Crystal & Symmetry & System & Theory & Remark & Result \\
\hline
AlCdZr4C2 & P-6m2 & (0001)-plane biaxial strain: +0.75% & PET-OMAD-S (machine-learned potential) & - & V/N 17.6 A^3/atom \\
NiPt2Fe & P-6m2 & - & PBEsol & - & V/N 13.3 A^3/atom \\
Al5Nb & P6322 & uniaxial strain ε = +1.6% along [0001] & AM05 & doubtful: the average over energy may be far from the value at the Fermi level itself, and can even change the other way & DOS within ~0.4 eV of EF 0.504 states/eV per atom \\
NiNb2Ti5Si8 & Pm & - & r²SCAN & - & calculated band gap 0.00 eV \\
InSrRbP2 & P-4m2 & - & PBEsol & - & average electron effective mass 0.21 m0 \\
FeMnBi2O6 & R3 & under biaxial strain of +2% in the (0001) plane, other dimensions fixed & PBEsol & - & DOS within ~0.2 eV of EF 0.449 states/eV per atom; spin polarisation of the electronic states near the Fermi level -90.17 %; largest atomic spin magnetic moment 3.491 μB; E_strain 9.600 meV atom⁻¹; ⟨σ∥⟩ (tension positive) 6.653 GPa \\
AlIn2AsSb2 & F222 & (001)-plane biaxial strain: +3% & PET-OMat-S (machine-learned potential) & - & E_strain 11.46 meV atom⁻¹; ⟨σ∥⟩ (tension positive) 2.356 GPa \\
CuAu2Ni & C2/m & at 3 gigapascals & PBEsol & - & V/N 14.1 A^3/atom \\
PtCo3Si4 & Amm2 & - & PBEsol & - & theoretical density 8.553 g/cm3; mean NN distance 2.334 Å; length of lattice vector a 3.428 Å; b 5.662 Å; lattice constant c 9.687 Å; mean radius of the first coordination shell around the cobalt site 2.505 Å \\
Pb4AuRh & I422 & uniaxial strain ε = +0.8% along [110] & PET-OMAD-S (machine-learned potential) & - & E_strain 0.292 meV atom⁻¹; applied uniaxial stress (σ > 0 for tension) 0.504 GPa \\
ReMo3S5Se3 & Cm & - & LDA & - & calculated band gap 0.00 eV \\
InSc4N5 & C2/m & (001)-plane biaxial strain: -1% & PBE & - & calculated direct band gap 1.359 eV \\